DFT results

interstitial C near the SiO2/4H-SiC interfaces on both polar faces (model 3) (Δz = 1.5 Å into 4H-SiC from interface 1 (SiO2 on the (0001) Si face), bonded to 2 C + 1 Si when q = +2 and to 1 C + 3 Si when q = -2) was studied in HSE06 (remark: one site in one model; the defect moves or rebonds away from this site; its depth differs with its charge; this method missed its lab check; includes rebonding), where its optical charge-transition level from charge +2 to +1, relative to the 4H-SiC VBM equals 1.28 eV, its relaxation energy after the vertical transition from charge +2 to +1 equals 0.98 eV and its mass-weighted structural difference between the equilibrium geometries in charge states +2 and +1 equals 13.7 amu^½ Å.